Computed values

crystal	space group	system	theory	remark	result
Si(100)-(2×1), with one H on each dimer atom	-	band of the antisymmetric C-H stretch of CH3 bonded to C (the lower in wavenumber of 2 such; 4 modes per cell) at the reacting site after the step Si-H* + Ir(acac)3 → Si-Ir(acac)2* + Hacac, 1.2 nm² cell	DFT-PBEsol	the product may have lower forms	average length of the stretching bonds 1.103 Å
α-cristobalite SiO₂(101) with a single-silanol density of 4.9 nm⁻²	-	reaction O-SiH3* + AcOH → O-SiH2(OAc)* + H2 (co-reactant's ligand exchange; following O-H* + SiH3(NiPr2) → O-SiH3* + HNiPr2; the grafted Si is bonded to one O of the surface), in-plane supercell area of 1.63 nm²	r2SCAN+rVV10	-	H···H distance at the TS (bond formation) 1.14 Å; saddle-point distance R(Si···O) of the bond formed in the reaction 1.89 Å; TS bond length of the scissile O-H bond 1.09 Å; TS bond length of the scissile Si-H bond 1.61 Å; lower bound on the magnitude of the unstable-mode frequency at the transition state 266 cm⁻¹
amorphous ternary oxide containing gallium and zinc in a mole ratio of 1 to 2	-	Ga atom (bonded to 4 O; 3.90 Å from the defect) at interstitial H (charge -1; as a hydroxyl; nearest metals Ga at 2.3 Å, Ga at 2.5 Å, Ga at 2.5 Å, Zn at 3.0 Å and Zn at 3.5 Å)	DFT-r2SCAN	not checked against measurements; a learned potential made the glass; metals trap two of the electrons, and in HSE06 such forms are almost never as stable as charge +1; without the cell's charged background, about 0.2 eV higher per unit of positive charge; with the core hole its sign may differ	Ga 1s binding energy shift in the initial-state approximation, relative to the Ga mean in the pristine film -0.38 eV; defect-induced initial-state shift in the Ga 1s binding energy of the same atom -0.17 eV
single germanium adatom on a bare ZrN(100) surface	-	-	transition-state theory on RPBE with r2SCAN+rVV10's prefactor	the same calculation in r2SCAN+rVV10 missed its lab check on barriers; the program warned about an electronic state	k_hop per path along the easiest direction (T = 25 °C) 8.3e-12 s⁻¹; k_hop per path along the easiest direction (T = 100 °C) 4.8e-07 s⁻¹; k_hop per path along the easiest direction (T = 250 °C) 0.13 s⁻¹; k_hop per path along the easiest direction (T = 400 °C) 130 s⁻¹
hexagonal La₂O₃	P3̄m1	zirconium–vacancy defect pair (ZrLa–VLa), lowest-energy configuration for each charge state	DD-r2SCAN	the supercell may bias an open shell's anisotropy; not checked against measurements	lowest principal elastic dipole moment at charge -3 and EF = Ev (positive sign: defect expands the lattice) -0.2 eV; median eigenvalue of Pij for q = -3 and EF = Ev (positive = lattice expansion) 7.0 eV; largest eigenvalue of the defect force-dipole tensor at charge -3, with the Fermi level at the valence band edge (positive when the defect expands the lattice) 8.2 eV
surface reaction SiH₂Cl₂_ad → SiH₂Cl_ad + Cl_ad on Si-terminated NbSi₂(101̄2) in the presence of 16.9 coadsorbed Nb per nm²	-	in-plane cell area 1.53 nm²	r2SCAN+rVV10//rev-vdW-DF2	the same calculation in rev-vdW-DF2 missed its lab check on clean surfaces' barriers; the layer has a lower arrangement that the search missed; the surface itself rearranges; the layer is metastable; further bonds break past the saddle	transition-state energy relative to the gas-phase reactant -3.51 eV
c-In₂O₃	-	magnesium–zirconium defect pair (MgIn–ZrIn), charge +1, spin 1/2, on the In site with 6 O at a mean 2.18 Å and the In site with 6 O at a mean 2.19 Å, about C1 symmetry, nucleus: O with 1 Mg at 2.19 Å and 2 In at 2.19 to 2.29 Å, with the most spin	DFT-HSE06	-	¹⁷O A-tensor eigenvalue of smallest magnitude 72.4 MHz; ¹⁷O HFC principal value Aii (second largest in magnitude) 74.1 MHz; largest-magnitude principal value of the ¹⁷O hyperfine tensor -277 MHz; core correction A1c to the ¹⁷O Fermi-contact hyperfine coupling 101 MHz
hydrogen interstitial (H_i) in amorphous In-Nb oxide with In:Nb = 5:1	-	averaged over sites, Fermi level at EC, chemical potential from ½H₂	HSE06 (relaxed in HSE06)	a learned potential made the glass; not checked against measurements; single trapped electrons weren't searched, and may be lower in hybrids; some of its traps are shallow in r2SCAN, and may ionise in a larger cell	defect formation energy, q = -1 0.30 eV
reaction HI* + O* → OH* + I* on Al/Cu-terminated η2-CuAl(001) (axes b < c < a)	-	-	harmonic transition-state theory on RPBE//rev-vdW-DF2	-	lg(kf/s⁻¹) at 200 °C, site-normalised, unit coverages 9.1; lg(kf/s⁻¹) at 300 °C, site-normalised, unit coverages 9.8; lg(kf/s⁻¹) at 400 °C, site-normalised, unit coverages 10.3; log10 of the backward rate constant in site⁻¹ s⁻¹ at 300 °C and unit coverages -3.5
individual Co adatom at the Os(0001) B-step with triangular microfacets	-	-	RPBE	-	E(step foot) − E(terrace) -0.428 eV
V₂AlC	P6₃/mmc	V_Al–O complex, O coordinated by 2 Al and 2 V	DFT-r2SCAN	-	O LVM energy (lowest of 3 modes, fixed host) 48 meV; second-lowest of the three local vibrational mode energies of O (host atoms fixed) 49 meV; ħω_max of the three O modes (fixed host) 72 meV
Mo/1T-HfSe₂ monolayer (single adatom)	-	-	rev-vdW-DF2	the same calculation in r2SCAN+rVV10 missed its lab check on metal adatoms	adatom adsorption energy, E_ads = E(slab+atom) − E(slab) − E(atom) -3.785 eV
amorphous oxide with a metal composition of In:Ga:Zn = 4:1:1	-	O atom (bonded to 3 In at 2.03 to 2.13 Å) (the lower in coupling of 2 such), defect-free, melt-quenched sample 7	LAK on r2SCAN geometries	such values missed their lab check; a learned potential made the glass	nuclear quadrupole coupling constant C_Q of ¹⁷O 4.84 MHz
4H-SiC	-	scandium–vacancy defect pair (ScSi–VC), 4H polytype, charge 0, spin 1/2, on the hexagonal site of C and the quasi-cubic site of Si, about Cs symmetry, nucleus: Si with 4 C at 1.88 to 1.89 Å, 3.01 Å from the atom with the most spin, mean of 2 alike	PBEsol on HSE06 geometries	the isotropic part lacks core polarization	isotropic HFCC of ²⁹Si -15.6 MHz; ²⁹Si dipolar hyperfine coupling T (A∥ = a_iso + 2T) -1.69 MHz
amorphous In-Zn oxide (In:Zn = 1:3)	-	O atom (bonded to 1 In and 3 Zn; 3.32 Å from the defect) at an O vacancy (charge +2; the missing O was bonded to 4 Zn; nearest metals Zn at 1.8 Å, Zn at 1.9 Å, Zn at 2.0 Å, Zn at 2.1 Å and Zn at 3.0 Å)	HSE06 on r2SCAN geometries	such values missed their lab check; a learned potential made the glass	nuclear quadrupole coupling constant C_Q of ¹⁷O -3.49 MHz
ZrSiO4	I41/amd	N on O's site next to N on O's site, charge +1, spin 1/2, about C1 symmetry, nucleus: N with 1 N at 1.36 Å, 1 Si at 1.78 Å and 1 Zr at 2.16 Å, part of the defect and with the most spin	r2SCAN on HSE06 geometries	a lower, rearranged state exists	quadrupolar coupling constant CQ for nitrogen-14 -4.05 MHz; net unpaired spin inside the atomic Voronoi polyhedron 0.586 electrons
adsorbate-free Ge(100) with buckled Ge-Ge dimers in a p(2×2) arrangement	-	C atom (bonded to H, C and S, and to Ge of the surface; one of 2 alike) of intact adsorbed thiophene, surface coverage 0.78 nm⁻²	r2SCAN on r2SCAN+rVV10 geometries	-	ground-state Bader charge of C -0.37 e; q_Bader(C) with the core hole (hole charge included) -1.17 e; ΔN_Bader of the adsorbate (core-hole state minus ground state, overestimates charge transfer) 0.56; CLS_max − CLS_min for C 1s over like atoms (initial state) 0.05 eV
ZnInGaO4	R3m	Ag on Ga's site, ordered model, neutral, averaged over directions	PBEsol (partly with r2SCAN force constants) + T-matrix and Boltzmann transport	the same calculation in r2SCAN missed its lab check; the real, disordered material conducts heat much less well	phonon thermal conductivity at 300 K and a defect density of 1 × 10¹⁷ cm⁻³ 22.7 W/(m K); 300 K lattice thermal conductivity at a defect density of 1E18 cm-3 22.6 W/(m K); phonon contribution to the thermal conductivity at 300 K with 1 × 10¹⁹ defects per cm³ 21.9 W/(m K); κph (T = 300 K, N_def = 1 × 10²⁰ cm⁻³) 18.4 W/(m K); lattice thermal conductivity at 300 K for a defect concentration of 1 × 10²¹ cm⁻³ 11.4 W/(m K)
the aqueous reaction HOCl + SiH3(GeH3) → HCl + SiH2(OH)(GeH3)	-	undissociated molecules at 1 mol/L in pure water, no explicit solvent	ωB97M-V/SMD//B3LYP-D4	checked against only a few measurements	change in Gibbs energy on reaction at 25 °C -322.4 kJ/mol; reaction energy (electronic, no ZPE or thermal corrections) -329.6 kJ/mol
baddeleyite-type HfO₂	-	tin–copper defect pair (Sn_Hf–Cuᵢ), charge 0, spin 1/2, about C1 symmetry, nucleus: O with 2 Hf at 2.02 to 2.10 Å and 1 Sn at 2.15 Å, 2.15 Å from the atom with the most spin	DFT-HSE06	this charge is never the stable one	¹⁷O A-tensor eigenvalue of smallest magnitude -72.3 MHz; ¹⁷O HFC principal value Aii (second largest in magnitude) -72.5 MHz; largest-magnitude principal value of the ¹⁷O hyperfine tensor -109 MHz; core correction A1c to the ¹⁷O Fermi-contact hyperfine coupling 9.13 MHz
amorphous In-Ga-Zn oxide (In:Ga:Zn = 3:1:1)	-	In atom (bonded to 5 O; 3.85 Å from the defect) at an O vacancy holding one H (charge -1; as H on metal; the missing O was bonded to 2 In, 1 Ga and 1 Zn; nearest metals Zn at 2.0 Å, Ga at 2.1 Å, In at 2.3 Å, In at 2.5 Å and In at 3.2 Å)	DFT-r2SCAN	not checked against measurements; a learned potential made the glass; it may ionize in a larger cell; metals trap two of the electrons, and in HSE06 such forms are almost never as stable as charge +1; without the cell's charged background, about 0.2 eV higher per unit of positive charge; with the core hole its sign may differ	In 1s binding energy shift in the initial-state approximation, relative to the In mean in the pristine film -0.02 eV; defect-induced initial-state shift in the In 1s binding energy of the same atom -0.23 eV
Ru₂Al₃	I4/mmm	interstitial bromine atom (Brᵢ), bromine in its most stable position, adjacent to 2 Al and 4 Ru, off-site displacement of host Al, uptake from HBr with H₂ evolution	DFT-r2SCAN	not checked against measurements; the small cell strains the interstitial, raising its energy	energy of solution ΔE_sol (ZPE not included) 6.81 eV; E_sol (with ZPE) 6.83 eV
Mo₃Si	Pm3̄n	interstitial ruthenium atom (Ruᵢ)	DFT-r2SCAN	not checked against measurements	dissolution energy of Ru, referenced to bulk Ru 6.01 eV
BiSbTe₃	P2/m	silicon-for-tellurium substitution (SiTe), ordered alloy, 2n, first shell of 1 Sb plus 2 Bi averaging 3.04 Å	r2SCAN+rVV10	-	nearest-neighbour Si–Te distance, charge state 0 2.69 Å; off-centre displacement of the Si atom at charge 0 0.28 Å
HfZrO₄	Pc	aluminum–carbon defect pair (AlZr–CO), polar orthorhombic phase, Hf and Zr in alternate (001) planes, charge 0, spin 1/2, on the O site with 1 Hf and 2 Zr at a mean 2.11 Å, about C1 symmetry, nucleus: O with 1 Zr at 2.03 Å and 2 Hf at 2.04 to 2.12 Å, 3.07 Å from the atom with the most spin	DD-PBE0 on HSE06 geometries	the sign means little, as η is near 1	¹⁷O nuclear quadrupole coupling e²Qq/h -0.62 MHz
AlN	-	scandium–titanium defect pair (ScAl–TiAl), charge -1, spin 1, about Cs symmetry, nucleus: Ti with 4 N at 2.03 to 2.22 Å, part of the defect and with the most spin	r2SCAN on HSE06 geometries	-	net unpaired spin inside the atomic Voronoi polyhedron 1.356 electrons
cubic BN	-	platinum interstitial migration, path: the lowest for long-range travel, charge 0	DFT-HSE06	not checked against measurements	lowest eigenvalue of the saddle-point elastic dipole tensor relative to the orientation-averaged ground state (positive for lattice expansion) -7.1 eV; second-largest eigenvalue of the migration dipole tensor P_sad − ⟨Pgs⟩, ground state averaged over its orientations, positive sign for dilation -3.3 eV; highest principal value of the activation elastic dipole tensor (saddle point minus orientation-averaged ground state, positive for expansion) 2.0 eV
aqueous [Fe(C7H6N2)(H2O)5]³⁺	-	octahedral, sextet, ligand bound by 1 ring N, protonated at ring N; ligand, in any protonation state: benzimidazole	ωB97M-V/SMD//B3LYP-D4 with no outer waters	-	E_HOMO -9.277 eV; lowest virtual orbital energy εL (possibly a diffuse state) -2.613 eV; μ (center-of-mass origin) 22.07 D
polar orthorhombic (Pca21) HfO2 with Al on 12.5% of the cation sites and Mo on 6.25% of the cation sites	-	stress-free, one quasi-random Hf26Al4Mo2O64 cell	r2SCAN+rVV10	not checked against measurements	cell parameter a 5.257 Å; b-axis lattice parameter 4.970 Å; lattice constant c 5.012 Å
polar orthorhombic ZrO₂ (space group Pca2_1) with 6.25% of the cations replaced by Y and 3.12% by Mo	-	zero stress, single Zr₂₉Y₂MoO₆₄ SQS, homogeneous polarization switching via Pbcm, O ions crossing the cation planes	DFT-PBEsol	not checked against measurements	polarization switching barrier 131.0 meV per formula unit; energy of the polarization-reversed state with respect to the starting state, for a fixed dopant arrangement 1.3 meV per formula unit; Ps along c (ΔP/2) 66.8 μC/cm2
amorphous oxide with a metal composition of In:Ga:Zn = 2:1:3	-	In atom (with a share of the trapped electrons; neighbours O at 2.20, 2.28 and 2.45 Å; H at 2.43 Å; nearest metal Zn at 3.08 Å; 1.79 Å from the defect) at an O vacancy holding one H (charge -1; as H on metal; the missing O was bonded to 2 In, 1 Ga and 1 Zn; nearest metals In at 1.8 Å, In at 2.2 Å, Ga at 2.4 Å, Zn at 2.8 Å and Zn at 3.4 Å)	LAK ΔSCF on r2SCAN geometries	not checked against measurements; a learned potential made the glass; it may ionize in a larger cell; metals trap two of the electrons, and in HSE06 such forms are almost never as stable as charge +1; includes a lasting rearrangement of the glass; without the cell's charged background, about 0.2 eV higher per unit of positive charge	XPS chemical shift ΔEb of the In 3d level relative to its mean in the defect-free film -0.45 eV
amorphous ternary oxide containing indium and zinc in a mole ratio of 1 to 2	-	O atom (of those within 4 Å) whose 1s level changes most at an O vacancy holding one H (charge -1; with two electrons trapped on metals)	LAK ΔSCF on r2SCAN geometries	not checked against measurements; a learned potential made the glass; most sites may ionize in a larger cell; some sites include a lasting rearrangement of the glass; most sites are probably less stable than at charge +1	1σ scatter in ΔEB(O 1s) over 24 sites 0.45 eV